Computed values

Si dangling bond (backed by three Si) with Sb in place of the Si near the interface of SiO2 on Si0.75Ge0.25(001) strained to Si, 0.8 Å into the Si0.75Ge0.25 from interface 2 by DFT-HSE06 (remark: one site in one model; shallow levels aren't counted) => lowest-energy charge state over the entire Si0.75Ge0.25 bandgap 0.00 e